Simulation summary

## 4H-silicon carbide, substitutional B on the C site adjacent to antisite Si on the C sublattice (B_{C}–Si_{C}), 4H polytype, charge 0, spin 1/2, on the quasi-cubic site of C and the quasi-cubic site of C, about C1 symmetry, nucleus: Si with 3 C at 1.87 to 1.88 Å and 1 Si at 2.20 Å, 4.91 Å from the atom with the most spin
HSE06 hybrid DFT results
remark: the isotropic part lacks core polarization
isotropic ²⁹Si hyperfine coupling a: -34.5 MHz
axial ²⁹Si hyperfine coupling b (A∥ = a + 2b): -9.53 MHz

## Si (silicon), In at a substitutional site adjacent to a Ni interstitial defect (In_{Si}–Ni_{i}), charge 0, spin 1/2, about Cs symmetry, nucleus: Si with 4 Si at 2.34 to 2.36 Å, 4.51 Å from the atom with the most spin, mean of 2 alike
PBEsol on HSE06 geometries results
remark: rough, as it's sensitive to the k-mesh; the isotropic part lacks core polarization
isotropic ²⁹Si hyperfine coupling a: -2.44 MHz
axial ²⁹Si hyperfine coupling b (A∥ = a + 2b): -2.33 MHz

## beta-silicon nitride (P63/m), substitutional Tc on the Si site (Tc_{Si}), charge -2, spin 1/2, about C1 symmetry, nucleus: Si with 4 N at 1.64 to 1.77 Å, 2.94 Å from the atom with the most spin
r2SCAN on HSE06 geometries results
remark: the isotropic part lacks core polarization
isotropic ²⁹Si hyperfine coupling a: -16.9 MHz
axial ²⁹Si hyperfine coupling b (A∥ = a + 2b): -1.24 MHz